{"formula": "clean (10-10) surface of GaN", "case": "surface Ga atom (bonded to 4 N, and to Al of the adsorbate; 1.1 Å below the adsorbate-free surface's top heavy atom) beside reacted AlMe2(OiPr) (split into C4H10AlO (on Ga and N) and CH3 (on Ga)), surface coverage 1.01 nm⁻²", "xc": "PBEsol ΔSCF on r2SCAN+rVV10 geometries", "remark": "its lab check passed, but had no case like this; its calibration, in a metal, may not carry over; other products may be lower", "Ga 2p3/2 binding energy (referenced to the vacuum level of the adsorbate-free surface, calibrated to one measured line) [eV]": 1121.66}
{"formula": "clean (110) surface of GaAs", "case": "surface Ga atom (bonded to 3 As, and to C of the adsorbate; 0.1 Å below the adsorbate-free surface's top heavy atom) beside the adsorbed product of the step AlMe3 → AlMe2* + Me*, surface coverage 0.74 nm⁻²", "xc": "PBEsol ΔSCF on r2SCAN+rVV10 geometries", "remark": "its lab check passed, but had no case like this; its calibration, in a metal, may not carry over; the product may have lower forms", "Ga 2p3/2 binding energy (referenced to the vacuum level of the adsorbate-free surface, calibrated to one measured line) [eV]": 1121.35}
{"formula": "adsorbate-free Pt (111) facet", "case": "Ga atom (in CH3Ga; bonded to C, and to 3 Pt of the surface) of reacted GaMe3 (split into CH3Ga (on Pt) and 2 × CH3 (on Pt)), surface coverage 0.94 nm⁻²", "xc": "RPBE ΔSCF on r2SCAN+rVV10 geometries", "remark": "its lab check passed, but had no case like this; its calibration, in a metal, may not carry over; other products may be lower", "binding energy of the Ga 2p3/2 photoemission line (zero at the Fermi level, calibrated using one measured line) [eV]": 1116.28}
{"formula": "pristine β-Ga2O3(010)", "case": "surface Ga atom (bonded to 3 O, and to C of the adsorbate; 0.1 Å above the adsorbate-free surface's top heavy atom) beside intact adsorbed acetylacetone (enol), surface coverage 0.73 nm⁻²", "xc": "r2SCAN ΔSCF on r2SCAN+rVV10 geometries", "remark": "its lab check passed, but had no case like this; the surface is metastable, as it has a lower form; its calibration, in a metal, may not carry over; at best metastable, as a reacted form is lower; a bond of the surface opens", "Ga 2p3/2 binding energy (referenced to the vacuum level of the adsorbate-free surface, calibrated to one measured line) [eV]": 1122.77}
{"formula": "hydroxylated alpha-phase Al2O3 (0001) with 15.3 × 10¹⁴ bridging OH groups per cm²", "case": "Ga atom (bonded to 3 Br, and to O of the surface) of intact adsorbed GaBr3, surface coverage 0.73 nm⁻²", "xc": "PBEsol ΔSCF on r2SCAN+rVV10 geometries", "remark": "its lab check passed, but had no case like this; its calibration, in a metal, may not carry over", "Ga 2p3/2 binding energy (referenced to the vacuum level of the adsorbate-free surface, calibrated to one measured line) [eV]": 1122.87}